DFT results

Compound  Case  Functional  Remark  Charge state stable for all Fermi levels in the Si band gap [e]
a regular Si-Si bond with added O near the interface of SiO2 on Si(001) (model 3)  1.6 Å into the Si from interface 1  HSE  one site in one model; shallow levels aren't counted  0.00